Calculations on Cd1 Mg1 O4 Sn2 in Pmm2, orthorhombic with SevenNet-0+D3(BJ) (machine-learned potential) yield a lowest optical-branch frequency at the BZ center (negative for an imaginary mode) of 37.59 cm-1. With PET-MAD-S 1.6 (machine-learned potential), we obtain for Rb2AsGeH in P21/m a lowest optical-branch frequency at the BZ center (negative for an imaginary mode) of 46.21 cm-1. With SevenNet-0 (machine-learned potential), we obtain for Mo1 Pt8 V1 in P4/m, tetragonal a lowest optical-branch frequency at the BZ center (negative for an imaginary mode) of 64.28 cm-1. Calculations on Cr1 Hf1 Pt6 in P4/mmm, tetragonal with PET-OMat-S (machine-learned potential) yield a lowest optical-branch frequency at the BZ center (negative for an imaginary mode) of 80.17 cm-1. Calculations on Al1 Cu1 Ni1 Rh1 in Pmmm, orthorhombic with optPBE-vdW yield a lowest optical-branch frequency at the BZ center (negative for an imaginary mode) of 75.54 cm-1. Calculations on Be2 Pb1 Se4 Zn1 in Pm, monoclinic with SevenNet-l3i5 (machine-learned potential) yield a lowest optical-branch frequency at the BZ center (negative for an imaginary mode) of 13.27 cm-1. With MACE-MPA-0 (machine-learned potential), we obtain for Bi1 In2 O5 in C2/c, monoclinic a lowest optical-branch frequency at the BZ center (negative for an imaginary mode) of 74.38 cm-1. With PET-OMat-S (machine-learned potential), we obtain for Co1 Cr3 in Pm-3n, cubic a lowest optical-branch frequency at the BZ center (negative for an imaginary mode) of 164.2 cm-1.